| Formula | System | Method | Remark | Result |
|---|---|---|---|---|
| Mo–ligand bond cleavage in Mo(CH3C(CH2)(CH3)N)((CH3)3CN)* yielding Mo((CH3)3CN)* + CH3C(CH2)(CH3)N* on Mo(111) | - | r2SCAN+rVV10//rev-vdW-DF2 | the same calculation in rev-vdW-DF2 missed its lab check | Ea from the adsorbed reactant 1.28 eV |
| the reaction CH2CHCHCH* → CHCHCHCH* + H* on Si-terminated C54-TiSi2(111) | - | RPBE//rev-vdW-DF2 | the surface itself rearranges | Ea from the adsorbed reactant 1.14 eV |
| the reaction CHC* → CH* + C* on Ni/Si-terminated NiSi(111) | - | optB88-vdW//rev-vdW-DF2 | the same calculation in rev-vdW-DF2 missed its lab check; the saddle has no imaginary mode on a rigid slab; the surface itself rearranges; the barrier may be too low, as DFT didn't follow the whole path | Ea from the adsorbed reactant 1.57 eV |
| elementary step RuH(PF2)2(PF3)* + * → Ru(PF2)2(PF3)* + H* on Ru(0001) | - | optB88-vdW//rev-vdW-DF2 | the same calculation in rev-vdW-DF2 missed its lab check | Ea from the adsorbed reactant 0.18 eV |
| CH3CH2C* → CH3CHC* + H* on the Si-terminated Mo3Si(110) surface | - | RPBE//rev-vdW-DF2 | - | Ea from the adsorbed reactant 0.65 eV |
| the reaction Rh(CH2CHCH2)(CO)2* → Rh(CO)2* + CH2CHCH2* on Rh(111) | - | RPBE//rev-vdW-DF2 | DFT didn't follow the whole path | Ea from the adsorbed reactant 0.93 eV; ETS − E(gas-phase reactant) -0.70 eV |
| the reaction Al(CH3CH(CH3)O)(C2H5)* → Al(CH3CH(CH3)O)* + C2H5* on Al-terminated Al3Ti(110) | - | rev-vdW-DF2 | this method missed its lab check; the top lies below the separated reactants or products | Ea from the adsorbed reactant 0.88 eV |
| CH3* → CH2* + H* on Al/Sc-terminated Al3Sc(111) | - | r2SCAN+rVV10//rev-vdW-DF2 | the same calculation in rev-vdW-DF2 missed its lab check | Ea from the adsorbed reactant 1.02 eV |
| CHNH* ⟶ HCN* + H* at the Ni-terminated (100) facet of δ-phase Ni2Si (lattice constants b < a < c) | - | r2SCAN+rVV10//rev-vdW-DF2 | the same calculation in rev-vdW-DF2 missed its lab check | Ea from the adsorbed reactant 1.44 eV |
| the reaction AlH2(CH3)* → AlH(CH3)* + H* on Al-terminated θ-CuAl2(001) | - | rev-vdW-DF2 | this method missed its lab check | Ea from the adsorbed reactant 0.36 eV; ETS − E(gas-phase reactant) -1.53 eV |
| H–N bond scission in adsorbed NH to give adatoms on Ir(111) precovered with NH at 5.8 nm⁻² | periodic surface cell of 1.03 square nanometres | optB88-vdW//rev-vdW-DF2 | the same calculation in rev-vdW-DF2 missed its lab check on clean surfaces' barriers; the layer rearranges into a higher form than its reference, and a lower one may exist | Ea from the adsorbed reactant 0.99 eV; ETS − E(separately adsorbed products) 0.97 eV; ΔETS relative to the clean surface (gas-phase reference for both) 0.64 eV |
| RhH* → Rh* + H* dissociation on Si-terminated RhSi(011) (MnP type, axes b < a < c) | - | rev-vdW-DF2 | this method missed its lab check | Ea from the adsorbed reactant 0.64 eV |
| reaction AlCpCl* → AlCl* + (Cp)* on Al/Rh-terminated RhAl(110) | - | r2SCAN+rVV10//rev-vdW-DF2 | the same calculation in rev-vdW-DF2 missed its lab check | Ea from the adsorbed reactant 0.36 eV |
| the reaction CH2CH* → CH2C* + H* on Si-terminated tetragonal WSi2(112) | - | optB88-vdW//rev-vdW-DF2 | the same calculation in rev-vdW-DF2 missed its lab check; the barrier may be too low, as DFT didn't follow the whole path | Ea from the adsorbed reactant 1.04 eV |
| dissociation of adsorbed AlH3(N(CH3)3) into adsorbed AlH2(N(CH3)3) and an adsorbed H atom on the (111) surface of Cu | - | RPBE//rev-vdW-DF2 | it probably has a faster way to split | Ea from the adsorbed reactant 0.12 eV; ETS − E(gas-phase reactant) -0.42 eV |
| elementary step CH3CH2I* + * → CH2CH2I* + H* on W(110) | - | RPBE//rev-vdW-DF2 | further bonds break past the saddle | Ea from the adsorbed reactant 0.27 eV; ETS − E(gas-phase reactant) -0.24 eV |
| AlHF2* → AlHF* + F* on Al/Ni-terminated NiAl(110) | - | rev-vdW-DF2 | this method missed its lab check | Ea from the adsorbed reactant 0.91 eV; ETS − E(gas-phase reactant) -0.99 eV |
| surface reaction H2* → 2 H* over the Si-terminated (111) plane of CoSi2 | - | RPBE//rev-vdW-DF2 | the saddle is mainly another motion than the bond's breaking | Ea from the adsorbed reactant 0.66 eV; ETS − E(gas-phase reactant) 0.67 eV |
| the reaction CHCHCHCHCH* → CHCHCCHCH* + H* on Si-terminated NiSi2(111) | - | RPBE//rev-vdW-DF2 | - | Ea from the adsorbed reactant 1.14 eV |
| the reaction Al(CH2CHCH2)I2* → Al(CH2CHCH2)I* + I* on Al/Ir-terminated IrAl(110) | - | RPBE//rev-vdW-DF2 | - | Ea from the adsorbed reactant 0.24 eV; ETS − E(gas-phase reactant) -1.70 eV |
| SiClF3* → SiClF2* + F* on Co/Si-terminated CoSi(100) | - | rev-vdW-DF2 | this method missed its lab check; only an estimate, as no saddle converged | Ea from the adsorbed reactant 0.60 eV; ETS − E(gas-phase reactant) 0.19 eV |
| splitting of SiH3SiH* into SiH3* and SiH* on the Mo5Si3(110) surface with silicon as the outermost layer | - | RPBE//rev-vdW-DF2 | the saddle is mainly another motion than the bond's breaking | Ea from the adsorbed reactant 0.62 eV |
| the reaction cyclo[CH2CH2CHCHCH]* → CpH* + H* on Hf/N-terminated HfN(100) | - | r2SCAN+rVV10//rev-vdW-DF2 | the same calculation in rev-vdW-DF2 missed its lab check; the program warned about an electronic state | Ea from the adsorbed reactant 1.24 eV |
| reaction Al(CH3CH(CH2)CH3)2(EtCp)* → Al(CH3CH(CH2)CH3)2* + (EtCp)* on Al/Co-terminated CoAl(110) | - | rev-vdW-DF2 | this method missed its lab check; the program warned about an electronic state | Ea from the adsorbed reactant 0.54 eV |
| reaction CNH* → NH* + C* on Sc/Si-terminated ScSi(010) (axes c < a < b) | - | r2SCAN+rVV10//rev-vdW-DF2 | the same calculation in rev-vdW-DF2 missed its lab check; the program warned about an electronic state | Ea from the adsorbed reactant 1.22 eV |
| elementary step CH3C* + * → CH2C* + H* on Pt(111) | - | r2SCAN+rVV10//rev-vdW-DF2 | the same calculation in rev-vdW-DF2 missed its lab check | Ea from the adsorbed reactant 1.00 eV |
| CH3CCH* -> CH3CC* + H* on γ-TiAl(110) with Al termination | - | rev-vdW-DF2 | this method missed its lab check | Ea from the adsorbed reactant 0.50 eV; ETS − E(gas-phase reactant) -1.98 eV |
| the reaction SiH3CH3* → CH3* + SiH3* on Si-terminated IrSi(011) (axes b < a < c) | - | RPBE//rev-vdW-DF2 | it probably has a faster way to split; further bonds break past the saddle; the reactant is unbound in this method, so this means little | Ea from the adsorbed reactant 1.75 eV |
| the reaction CH2C* → CH2* + C* on Mo/N-terminated β-Mo2N(001) | - | RPBE//rev-vdW-DF2 | - | Ea from the adsorbed reactant 1.27 eV |
| formation of N(CH3)2* and SiH3* from SiH3N(CH3)2* on (10-11)-oriented hexagonal MoSi2 with a terminating Si layer | - | RPBE//rev-vdW-DF2 | the reactant is unbound in this method, so this means little | Ea from the adsorbed reactant 0.54 eV |